| Crystal | Symmetry | Functional | Enthalpy of formation [eV/atom] |
|---|---|---|---|
| Sc7RhCl12 | R-3 | DFT-r2SCAN | -2.1 |
| La$_{8}$InGa$_{2}$ | C2/m | DFT-r2SCAN | -0.3 |
| C$_{16}$H$_{12}$FeN$_{8}$ | C2/c | r2SCAN+rVV10 | 0.0 |
| LuNi$_{4}$As$_{2}$ | P4$_{2}$/mnm | DFT-r2SCAN | -0.6 |
| BaScSi | P4/nmm | DFT-r2SCAN | -0.6 |
| KTi2SbO6 | C2/c | DFT-r2SCAN | -2.6 |
| Na$_{4}$Zr$_{3}$S$_{8}$ | R-3m | DFT-r2SCAN | -1.7 |
| CaAg2Zn3 | P6/mmm | DFT-r2SCAN | -0.2 |
| Y3Au2In | P4/mmm | DFT-r2SCAN | -0.8 |
| HfTaMo$_{6}$ | Amm2 | DFT-r2SCAN | -0.1 |
| MgSb | Pbca | r2SCAN+rVV10 | -0.4 |
| Mn$_{3}$Ir$_{4}$Al | Pmmm | DFT-r2SCAN | -0.6 |
| CrNiPt$_{2}$ | Pmmm | DFT-r2SCAN | -0.3 |
| Hf$_{2}$CuAl$_{3}$ | P6$_{3}$/mmc | DFT-r2SCAN | -0.5 |
| YRuCu | Cmcm | DFT-r2SCAN | -0.2 |
| PbY$_{3}$O$_{6}$ | R-3 | DFT-r2SCAN | -3.1 |
| Ag$_{5}$Co$_{3}$F$_{12}$ | P-62m | r2SCAN+U | -1.7 |
| CaAg$_{5}$Ga$_{2}$ | Immm | DFT-r2SCAN | -0.1 |
| CeOs$_{4}$As$_{12}$ | Im-3 | DFT-r2SCAN | -0.4 |
| CsUNpO$_{6}$ | Imma | DFT-r2SCAN | -3.1 |
| Co$_{6}$Ge$_{2}$B | Amm2 | DFT-r2SCAN | 0.0 |
| Rh$_{2}$Zn$_{3}$Sn$_{2}$ | P6$_{3}$/mmc | DFT-r2SCAN | -0.4 |
| Cs$_{2}$TaBr$_{4}$F$_{2}$ | C2/m | r2SCAN+rVV10 | -2.2 |
| Mo$_{8}$Ru | I4/mmm | DFT-r2SCAN | 0.1 |